Li4Mg2Cd2BiSb3 [Fmm2, No. 42] by r²SCAN => formation energy per atom -0.55 eV per atom
NiAlCu2 [I-4m2, No. 119] by WC => formation energy per atom -0.29 eV per atom
InB3N4 [Cm] by SevenNet-l3i5 (machine-learned potential) => formation energy per atom -0.58 eV per atom
Sn3PbSi [R3m, No. 160] by r²SCAN => formation energy per atom 0.18 eV per atom
TiW6 [R-3m, No. 166] by HSE06 => formation energy per atom -0.06 eV per atom
marcasite-type OsP2 by SevenNet-l3i5 (machine-learned potential) => formation energy per atom -0.54 eV per atom [experiment: formation enthalpy = -31.5 kcal/mol (298 K)]
Hf2Zr2CN3 [Cmmm, No. 65] by r²SCAN+SOC => formation energy per atom -1.76 eV per atom
NaLi2BiBr6 [R-3] by PBEsol => formation energy per atom -1.36 eV per atom